Task: estimate the PBEsol ΔSCF on r2SCAN+rVV10 geometries result for a C atom (in C4H11NSi; bonded to 2 H, N and C; one of 2 alike) of the adsorbed product of the step O-SiH2(NEt2)* + H → O-SiH(NEt2)* + H2 (earlier: SiH2(NEt2)2 binds at O-H and loses NEt2 as HNEt2) on OH-terminated α-cristobalite SiO2(101) bearing 4.9 single Si–OH groups per square nanometer (surface coverage 0.61 nm⁻²) (remark: its lab check passed, but had no case like this; the product may have lower forms).
Answer: core-level C 1s binding energy (from the vacuum level of the adsorbate-free surface, calibrated to one measured line) 291.18 eV